hybrid DFT (HSE06) run on orthorhombic PdSi finished: density of states within about 0.4 eV of the Fermi energy = 0.225 states/eV per atom
r2SCAN+rVV10 run on Mg4NbPd5 (P4/mmm), (110) surface, 8.3 Å film (remark: doubtful: it includes the strain energy of another functional's geometry) finished: surface energy σ = 1.63 J m-2
DFT (r2SCAN) run on ordered In0.6Ga0.4As0.8Sb0.2 (R3m) finished: cell length a = 4.258 Å, c = 52.48 Å, mass per unit volume = 5.472 g/cm³, mean nearest-neighbour distance = 2.557 Å, minimum interatomic distance = 2.453 Å
DFT (r2SCAN) run on (100)-oriented BeCd2SeTe2 surface (I-4m2), 10.6 Å film finished: electron affinity χ = 3.66 eV
DFT (r2SCAN) run on (10-10)-oriented Nb2Co3Al surface (P63/mmc), 12.6 Å film finished: electron work function = 4.27 eV
HSE03 run on BaCo2S3 (Cmcm) finished: max. atomic spin moment ms = 2.427 μ_B
DFT (PBEsol) run on NiPt, (001) film, about 8 Å thick, with Co for the outermost Ni finished: electron work function = 5.37 eV
hybrid DFT (HSE06) run on (101)-oriented ordered Ba0.8Ca0.2F2 surface (I4/m), 10.2 Å film finished: mean nearest-neighbour distance = 2.440 Å, film thickness (nucleus to nucleus) = 10.73 Å, minimum interatomic distance = 2.238 Å
DFT (PBEsol) run on EuPtGe (P213) finished: density of states within about 0.4 eV of the Fermi energy = 2.697 states/eV per atom, spin polarisation near the Fermi level = 89.81 %, max. atomic spin moment ms = 6.776 μ_B
r2SCAN+rVV10 run on LuScC3N6 (R3) finished: mh* (harmonic average over directions) = 1.079 m_0
DFT (PBEsol) run on ScRu3Sn2 (P-3m1) finished: enthalpy of formation = -0.43 eV/atom
MACE-MPA-0 (machine-learned potential) run on ScW (P4/nmm), (001) surface, 22.5 Å film finished: surface energy σ = 0.83 J m-2
hybrid DFT (HSE06) run on La4InGa2 (R-3m), magnesium dopant on an indium site (MgIn), 1 in 4 finished: density of states within about 0.4 eV of the Fermi energy = 0.756 states/eV per atom
SOGGA run on Ba2SnTe3 (C2/c) (remark: doubtful: it includes the strain energy of another functional's geometry) finished: enthalpy of formation = -1.19 eV/atom
hybrid DFT (HSE06) run on (110)-oriented Ta5Ru3 surface (P4/mmm), 9.0 Å film finished: electron work function = 4.43 eV
MACE-MPA-0 (machine-learned potential) run on (11-20)-oriented Y2LuScO6 surface (P-6m2), 5.4 Å film finished: surface energy σ = 1.25 J m-2